Simulation summary

Al2Ti6O, (0001) surface slab, about 9 Å thick (on the ordered crystal's own axes), with Hf for the outermost Ti by HLE17 → D(E) averaged from about 0.2 eV below to about 0.2 eV above E_F 1.160 states/eV per atom
Pd3In (Pm-3m) by HSEsol → D(E) averaged from about 0.4 eV below to about 0.4 eV above E_F 0.538 states/eV per atom
TiMo3Se7Te (P1), S substituting for Se (site 3 of 7), 1 in 14 by r2SCAN+D3(BJ) → D(E) averaged from about 0.4 eV below to about 0.4 eV above E_F 0.343 states/eV per atom
MoTa3(001) slab (P21/m, monoclinic), 11.0 Å film by HSE06 → D(E) averaged from about 0.2 eV below to about 0.2 eV above E_F 0.723 states/eV per atom
ordered HgS0.4Te0.6 (I-4m2, tetragonal), I_S defect, 1 in 10 by HSE06 → theoretical HOMO-LUMO gap 0.000 eV
CdSrCs2As2 (P-4m2, tetragonal), neutral As_Cd defect, 48-atom cell by HSE06 → average outward displacement of the defect's nearest neighbors 0.195 Å, maximum host-atom displacement Δr_max 0.563 Å
ordered W0.4Mo0.6S1.8Se0.2 (Cm, monoclinic), free-standing 2D crystal, 2 layers by r2SCAN+D3(BJ) → m_h* (harmonic average over directions) 1.020 m0
In3CoSc3Ge2(10-10) slab (P-62m, hexagonal), 6.1 Å film by r2SCAN → surface energy γ 1.08 J/m^2
TiFe3Bi3PbO12 (P1, triclinic), neutral V_O defect (site 6 of 12), 40-atom cell by Hartree-Fock (remark: not the ground state) → total spin moment per cell 28 μB, max. atomic spin moment m_s 4.465 μB
Zn2CdMg3S6 (Cm, monoclinic), Na_Mg defect (site 1 of 3), 1 in 9 by r2SCAN → cell length a 13.24 Å, cell parameter along the b axis 3.941 Å, lattice parameter c 11.34 Å, average distance from the dopant site to its 4 nearest neighbors 2.632 Å, per-atom volume change ΔV/V_0 1.105 %
In2CuCo (P6/mmm, hexagonal), Mg_In defect (next to 6 Cu), 1 in 18 by PBEsol → D(E) averaged from about 0.4 eV below to about 0.4 eV above E_F 0.712 states/eV per atom, spin polarization P close to the Fermi level -50.57 %, total spin moment per cell 9.175 μB, max. atomic spin moment m_s 1.061 μB
AuAsTe, (010) surface slab, about 8 Å thick (on the ordered crystal's own axes), with Sb for the outermost As by HSE03 → theoretical E_gap 0.00 eV